CaMg2Sb2 in P-3m1 by r²SCAN+rVV10 and r²SCAN -> Frohlich constant for electrons 0.633, electron polaron binding energy 18 meV, electron polaron effective mass 0.36 m₀, Fröhlich α (holes) 0.552, Eb (hole polaron) 16 meV, hole polaron effective mass 0.30 m₀